Calculated properties

| Crystal | System | Functional | Remark | Result |
|---|---|---|---|---|
| amorphous In-Zn oxide (In:Zn = 1:5) | O atom (bonded to 4 Zn; 2.60 Å from the defect) at interstitial H (charge -1; as a hydroxyl; nearest metals Zn at 2.4 Å, Zn at 2.4 Å, Zn at 2.5 Å, Zn at 2.6 Å and Zn at 2.6 Å) | HSE06 on r²SCAN geometries | such values missed their lab check; a learned potential made the glass; it may ionize in a larger cell; metals trap two of the electrons, and in HSE06 such forms are almost never as stable as charge +1; includes a lasting rearrangement of the glass | C_Q(¹⁷O) 2.62 MHz |
| amorphous oxide with a metal composition of In:Ga:Zn = 1:4:1 | O atom (bonded to 2 Ga and 1 Zn at 1.87 to 1.92 Å), melt-quench model no. 6, without defects | DFT (r2SCAN) | such values missed their lab check; a learned potential made the glass | C_Q(¹⁷O) 6.36 MHz; asymmetry ηQ of the quadrupole coupling tensor 0.46 |
| a-InGaO (In:Ga = 1:1) | O atom (of a hydroxyl; neighbours Ga at 1.81 Å (which has 4 O), Ga at 1.90 Å (4 O); H at 1.016 Å; 1.02 Å from the defect) at interstitial H (charge -1; as a hydroxyl; nearest metals Ga at 2.4 Å, Ga at 2.6 Å, Ga at 2.6 Å, In at 2.7 Å and In at 3.4 Å) | DFT (r2SCAN) | such values missed their lab check; a learned potential made the glass; metals trap two of the electrons, and in HSE06 such forms are almost never as stable as charge +1 | C_Q(¹⁷O) 6.80 MHz; asymmetry ηQ of the quadrupole coupling tensor 0.39 |
| a-GaZnO (Ga:Zn = 1:2) | O atom (bonded to 2 Ga and 2 Zn at 1.84 to 2.11 Å), melt-quench model no. 5, without defects | HSE06 on r²SCAN geometries | such values missed their lab check; a learned potential made the glass | C_Q(¹⁷O) 2.12 MHz |